Computed values

r²SCAN predicts that SnIn₂MgO₆ in R3 (-0.5% uniaxial deformation along [1-100]) has a lattice constant a of 5.365 angstrom, a unit-cell edge length c of 14.32 angstrom, a crystal density of 6.520 g/cc, a mean NN distance of 2.063 angstrom, a minimum first-shell distance around O of 2.040 angstrom and a longest O bond length in the first coordination shell of 2.274 angstrom.

HSE06 gives Zn₂HgMg₂Se₅ in R3m a lattice constant a of 4.163 angstrom, a unit-cell edge length c of 51.27 angstrom, a crystal density of 5.016 g/cc, a mean NN distance of 2.529 angstrom, a minimum first-shell distance around Se of 2.467 angstrom and a longest Se bond length in the first coordination shell of 2.643 angstrom.

r²SCAN predicts that InAl4PAs4 in R3m (-1.5% uniaxial strain along [0001]) has a lattice constant a of 4.056 angstrom, a unit-cell edge length c of 48.90 angstrom, a crystal density of 3.957 g/cc, a mean NN distance of 2.434 angstrom, a minimum first-shell distance around P of 2.360 angstrom and a longest P bond length in the first coordination shell of 2.441 angstrom.

GGA-PBEsol gives SnKH in Ama2 a lattice constant a of 4.656 angstrom, a cell length b of 13.00 angstrom, a unit-cell edge length c of 5.296 angstrom, a crystal density of 3.292 g/cc and a mean NN distance of 2.084 angstrom.